Simulation summary

monoclinic Ba2YF7 (space group P21/c) was studied in r2SCAN, where its √⟨u_a²⟩ of F at 298 K equals 0.135 Å, its rms displacement of F along the b axis at 298 K equals 0.120 Å and its 298 K rms displacement ⟨u_c²⟩^(1/2) of fluorine atoms equals 0.118 Å.
Within r2SCAN, monoclinic Li3RuO4 (space group P2/c) is found to have a √⟨u_a²⟩ of O at 298 K of 0.079 Å, an rms displacement of O along the b axis at 298 K of 0.077 Å and a 298 K rms displacement ⟨u_c²⟩^(1/2) of oxygen atoms of 0.077 Å.
rhombohedral CaAu3Al7 (space group R-3c) was studied in r2SCAN, where its 298 K rms displacement ⟨u_c²⟩^(1/2) of calcium atoms equals 0.083 Å, its rms vibrational amplitude of calcium in a direction perpendicular to c at 298 K equals 0.088 Å, its 298 K rms displacement ⟨u_c²⟩^(1/2) of gold atoms equals 0.071 Å, its rms vibrational amplitude of gold in a direction perpendicular to c at 298 K equals 0.077 Å, its 298 K rms displacement ⟨u_c²⟩^(1/2) of aluminum atoms equals 0.085 Å and its rms vibrational amplitude of aluminum in a direction perpendicular to c at 298 K equals 0.092 Å.
orthorhombic MgAlCrS4 (space group Imma) was studied in r2SCAN, where its √⟨u_a²⟩ of Cr at 298 K equals 0.077 Å, its rms displacement of Cr along the b axis at 298 K equals 0.075 Å, its 298 K rms displacement ⟨u_c²⟩^(1/2) of chromium atoms equals 0.076 Å, its √⟨u_a²⟩ of S at 298 K equals 0.082 Å, its rms displacement of S along the b axis at 298 K equals 0.083 Å and its 298 K rms displacement ⟨u_c²⟩^(1/2) of sulfur atoms equals 0.082 Å.
Within r2SCAN, orthorhombic AgCrZrS4 (space group Imma) is found to have a √⟨u_a²⟩ of Zr at 298 K of 0.131 Å, an rms displacement of Zr along the b axis at 298 K of 0.117 Å, a 298 K rms displacement ⟨u_c²⟩^(1/2) of zirconium atoms of 0.117 Å, a √⟨u_a²⟩ of S at 298 K of 0.093 Å, an rms displacement of S along the b axis at 298 K of 0.103 Å and a 298 K rms displacement ⟨u_c²⟩^(1/2) of sulfur atoms of 0.097 Å.
orthorhombic Mg3FeSi2O8 (space group Pmc21) was studied in r²SCAN+U, where its √⟨u_a²⟩ of Mg at 298 K equals 0.071 Å, its rms displacement of Mg along the b axis at 298 K equals 0.070 Å, its 298 K rms displacement ⟨u_c²⟩^(1/2) of magnesium atoms equals 0.079 Å, its √⟨u_a²⟩ of Fe at 298 K equals 0.071 Å, its rms displacement of Fe along the b axis at 298 K equals 0.074 Å and its 298 K rms displacement ⟨u_c²⟩^(1/2) of iron atoms equals 0.067 Å.
Within r2SCAN, monoclinic tantalum diarsenide (space group C2/m) is found to have a √⟨u_a²⟩ of Ta at 298 K of 0.052 Å, an rms displacement of Ta along the b axis at 298 K of 0.053 Å, a 298 K rms displacement ⟨u_c²⟩^(1/2) of tantalum atoms of 0.052 Å, a √⟨u_a²⟩ of As at 298 K of 0.060 Å, an rms displacement of As along the b axis at 298 K of 0.066 Å and a 298 K rms displacement ⟨u_c²⟩^(1/2) of arsenic atoms of 0.061 Å.
rhombohedral AlCrV2O6 (space group R3) was studied in r²SCAN+U, where its 298 K rms displacement ⟨u_c²⟩^(1/2) of oxygen atoms equals 0.070 Å and its rms vibrational amplitude of oxygen in a direction perpendicular to c at 298 K equals 0.064 Å.
ZnCo3F8 (space group C222) was studied in r²SCAN+U, where its √⟨u_a²⟩ of Zn at 298 K equals 0.122 Å, its rms displacement of Zn along the b axis at 298 K equals 0.097 Å, its 298 K rms displacement ⟨u_c²⟩^(1/2) of zinc atoms equals 0.084 Å, its √⟨u_a²⟩ of Co at 298 K equals 0.107 Å, its rms displacement of Co along the b axis at 298 K equals 0.100 Å and its 298 K rms displacement ⟨u_c²⟩^(1/2) of cobalt atoms equals 0.084 Å.
Within r2SCAN, triclinic Hf7TiO16 (space group P1) is found to have a √⟨u_a²⟩ of O at 298 K of 0.071 Å, an rms displacement of O along the b axis at 298 K of 0.072 Å and a 298 K rms displacement ⟨u_c²⟩^(1/2) of oxygen atoms of 0.069 Å.
Within r2SCAN, Nd2MgTiO6 (space group P21/c) is found to have a √⟨u_a²⟩ of Ti at 298 K of 0.062 Å, an rms displacement of Ti along the b axis at 298 K of 0.063 Å, a 298 K rms displacement ⟨u_c²⟩^(1/2) of titanium atoms of 0.061 Å, a √⟨u_a²⟩ of O at 298 K of 0.076 Å, an rms displacement of O along the b axis at 298 K of 0.077 Å and a 298 K rms displacement ⟨u_c²⟩^(1/2) of oxygen atoms of 0.076 Å.
Within r2SCAN, orthorhombic Nd2SnS5 (space group Pbam) is found to have a √⟨u_a²⟩ of S at 298 K of 0.094 Å, an rms displacement of S along the b axis at 298 K of 0.097 Å and a 298 K rms displacement ⟨u_c²⟩^(1/2) of sulfur atoms of 0.083 Å.
Within r²SCAN+rVV10, tetragonal CuHg2GaTe4 (space group I-42m) is found to have a 298 K rms displacement ⟨u_c²⟩^(1/2) of copper atoms of 0.143 Å, an rms vibrational amplitude of copper in a direction perpendicular to c at 298 K of 0.144 Å, a 298 K rms displacement ⟨u_c²⟩^(1/2) of mercury atoms of 0.159 Å, an rms vibrational amplitude of mercury in a direction perpendicular to c at 298 K of 0.173 Å, a 298 K rms displacement ⟨u_c²⟩^(1/2) of gallium atoms of 0.123 Å and an rms vibrational amplitude of gallium in a direction perpendicular to c at 298 K of 0.123 Å.
tetragonal Sc2MoO6 (space group P42/mnm) was studied in r2SCAN, where its 298 K rms displacement ⟨u_c²⟩^(1/2) of scandium atoms equals 0.063 Å, its rms vibrational amplitude of scandium in a direction perpendicular to c at 298 K equals 0.087 Å, its 298 K rms displacement ⟨u_c²⟩^(1/2) of molybdenum atoms equals 0.056 Å, its rms vibrational amplitude of molybdenum in a direction perpendicular to c at 298 K equals 0.074 Å, its 298 K rms displacement ⟨u_c²⟩^(1/2) of oxygen atoms equals 0.072 Å and its rms vibrational amplitude of oxygen in a direction perpendicular to c at 298 K equals 0.081 Å.
CuCo2(PO4)2 (space group P-1) was studied in r²SCAN+U, where its √⟨u_a²⟩ of Cu at 298 K equals 0.068 Å, its rms displacement of Cu along the b axis at 298 K equals 0.079 Å, its 298 K rms displacement ⟨u_c²⟩^(1/2) of copper atoms equals 0.096 Å, its √⟨u_a²⟩ of Co at 298 K equals 0.089 Å, its rms displacement of Co along the b axis at 298 K equals 0.084 Å and its 298 K rms displacement ⟨u_c²⟩^(1/2) of cobalt atoms equals 0.077 Å.
orthorhombic Sr4CoTaO8 (space group Cmmm) was studied in r²SCAN+U, where its √⟨u_a²⟩ of Sr at 298 K equals 0.081 Å, its rms displacement of Sr along the b axis at 298 K equals 0.066 Å, its 298 K rms displacement ⟨u_c²⟩^(1/2) of strontium atoms equals 0.080 Å, its √⟨u_a²⟩ of Co at 298 K equals 0.049 Å, its rms displacement of Co along the b axis at 298 K equals 0.058 Å and its 298 K rms displacement ⟨u_c²⟩^(1/2) of cobalt atoms equals 0.049 Å.
trigonal Nb10Si6C (space group P-31m) was studied in r2SCAN, where its 298 K rms displacement ⟨u_c²⟩^(1/2) of niobium atoms equals 0.058 Å, its rms vibrational amplitude of niobium in a direction perpendicular to c at 298 K equals 0.055 Å, its 298 K rms displacement ⟨u_c²⟩^(1/2) of silicon atoms equals 0.081 Å, its rms vibrational amplitude of silicon in a direction perpendicular to c at 298 K equals 0.058 Å, its 298 K rms displacement ⟨u_c²⟩^(1/2) of carbon atoms equals 0.067 Å and its rms vibrational amplitude of carbon in a direction perpendicular to c at 298 K equals 0.063 Å.
rhombohedral YNiAl4Ge2 (space group R-3m) was studied in r2SCAN, where its 298 K rms displacement ⟨u_c²⟩^(1/2) of yttrium atoms equals 0.081 Å, its rms vibrational amplitude of yttrium in a direction perpendicular to c at 298 K equals 0.079 Å, its 298 K rms displacement ⟨u_c²⟩^(1/2) of nickel atoms equals 0.067 Å, its rms vibrational amplitude of nickel in a direction perpendicular to c at 298 K equals 0.066 Å, its 298 K rms displacement ⟨u_c²⟩^(1/2) of aluminum atoms equals 0.083 Å and its rms vibrational amplitude of aluminum in a direction perpendicular to c at 298 K equals 0.080 Å.
Within r2SCAN, trigonal MgZn2As2 (space group P-3m1) is found to have a 298 K rms displacement ⟨u_c²⟩^(1/2) of magnesium atoms of 0.128 Å, an rms vibrational amplitude of magnesium in a direction perpendicular to c at 298 K of 0.133 Å, a 298 K rms displacement ⟨u_c²⟩^(1/2) of zinc atoms of 0.123 Å, an rms vibrational amplitude of zinc in a direction perpendicular to c at 298 K of 0.107 Å, a 298 K rms displacement ⟨u_c²⟩^(1/2) of arsenic atoms of 0.100 Å and an rms vibrational amplitude of arsenic in a direction perpendicular to c at 298 K of 0.094 Å.
tellurite (tellurium(IV) oxide) was studied in r²SCAN+rVV10, where its √⟨u_a²⟩ of Te at 298 K equals 0.091 Å, its rms displacement of Te along the b axis at 298 K equals 0.099 Å, its 298 K rms displacement ⟨u_c²⟩^(1/2) of tellurium atoms equals 0.103 Å, its √⟨u_a²⟩ of O at 298 K equals 0.106 Å, its rms displacement of O along the b axis at 298 K equals 0.111 Å and its 298 K rms displacement ⟨u_c²⟩^(1/2) of oxygen atoms equals 0.134 Å.
Within r2SCAN, monoclinic Ag2ZnF8 (space group P21/c) is found to have a √⟨u_a²⟩ of F at 298 K of 0.135 Å, an rms displacement of F along the b axis at 298 K of 0.155 Å and a 298 K rms displacement ⟨u_c²⟩^(1/2) of fluorine atoms of 0.131 Å.
Within r2SCAN, orthorhombic YAl2N3 (space group Cmc21) is found to have a √⟨u_a²⟩ of N at 298 K of 0.070 Å, an rms displacement of N along the b axis at 298 K of 0.071 Å and a 298 K rms displacement ⟨u_c²⟩^(1/2) of nitrogen atoms of 0.069 Å.
Within r2SCAN, orthorhombic Ca2ZnO3 (space group Cmc21) is found to have a √⟨u_a²⟩ of O at 298 K of 0.094 Å, an rms displacement of O along the b axis at 298 K of 0.095 Å and a 298 K rms displacement ⟨u_c²⟩^(1/2) of oxygen atoms of 0.087 Å.
Within r2SCAN, orthorhombic sodium aluminum hydroxycarbonate (space group Imma) is found to have a √⟨u_a²⟩ of O at 298 K of 0.096 Å, an rms displacement of O along the b axis at 298 K of 0.118 Å and a 298 K rms displacement ⟨u_c²⟩^(1/2) of oxygen atoms of 0.090 Å.